Simulation summary

one-shot HSE06 on r2SCAN+rVV10 orbitals and geometries run on freestanding (111)-oriented HfO2 thin film 5 cation layers thick, cut from the ferroelectric orthorhombic Pca2_1 phase, polar axis along c, under +1.5% biaxial strain, clean surfaces (remark: not checked against measurements; the k-mesh can miss a band edge) finished: χ (bulk CBM, P⁺ surface) = 1.06 eV, χ (bulk CBM, P⁻ surface) = 2.87 eV
r2SCAN+rVV10 run on a free-standing (110) film of 6 cation layers cut from monoclinic (P21/c) Hf0.5Zr0.5O2, Hf and Zr in alternate planes, bare (remark: not checked against measurements; the k-mesh can miss a band edge) finished: electron affinity E_vac − EC (bulk EC, avg. of both faces) = 1.79 eV
HSE06 on r2SCAN+rVV10 geometries run on unsupported (001) nanosheet comprising 6 cationic layers of m-ZrO2 (P21/c), surface cell: 1 × 2, adsorbates: none (remark: not checked against measurements; the k-mesh can miss a band edge) finished: electron affinity E_vac − EC (bulk EC, avg. of both faces) = 3.43 eV